First-principles data

compound, theory, remark, result
the gas-phase protolysis ZrH2Cl2 + H2 → ZrH3Cl + HCl, collision-limit rate theory on ωB97M-V//ωB97X-D3(BJ), "this method missed its lab check on rates; no saddle was found, and the real rate may be far lower", "log10 P_rxn per collision (upper limit, 100 °C, high-P limit) -28.1; log10 P_rxn per collision (upper limit, 200 °C, high-P limit) -22.1; log10 P_rxn per collision (upper limit, 300 °C, high-P limit) -18.2; log10 P_rxn per collision (upper limit, 400 °C, high-P limit) -15.4"
RhCl(PF3)2 + SiH2I2 → RhI(PF3)2 + SiH2ClI (gas-phase ligand exchange), PW6B95-D3(BJ)//ωB97X-D3(BJ), not checked against measurements, molar reaction enthalpy ΔrH at T = 298 K -48.6 kJ/mol